Calculated properties

NaBaNbSe4 (space group P2_1/m, monoclinic) by r2SCAN+rVV10 -> me* (DOS) 1.3 m_0, effective density of states in the conduction band at 300 K 3.6e+19 cm^-3, energy difference between the first and second conduction bands 0.33 eV, hole effective mass 1.3 m_0, mh* (DOS) 2.7 m_0, valence band effective density of states Nv at 300 K 1.1e+20 cm^-3